Calculated properties

formula & case & theory & remark & mean CN_eff(La) & average La bond length [angstrom] & average net Bader charge per La atom [e] & distance between the two closest La atoms [angstrom] & minimum distance r_min from La to the O vacancy site [angstrom] & mean change of the bond vectors well away from the dopants [angstrom] \\
\hline
a free-standing (101) film of 6 cation layers cut from tetragonal (P42/nmc) HfO2 & indexed on a 3.6 × 3.6 × 5.2 Å cell, with 2 H2O taken up on each face, doped with 2 La for Hf and 1 O vacancy per 45 Å² cell, dopants in the second cation layer at the face with the lower vacuum level before doping & r²SCAN+rVV10 & not checked against measurements & 7.15 & 2.462 & 2.16 & 3.60 & 1.85 & 0.13 \\
unsupported ultrathin film of rutile-phase TiO2 (P42/mnm) consisting of 6 cation planes parallel to (110) & unpassivated slab, 2×1 in-plane supercell, 2 La in place of Ti and 1 missing O per 38 Å², dopants in the second cation plane & r²SCAN+rVV10 & not checked against measurements & 6.85 & 2.455 & 2.17 & 3.84 & 1.35 & 0.04 \\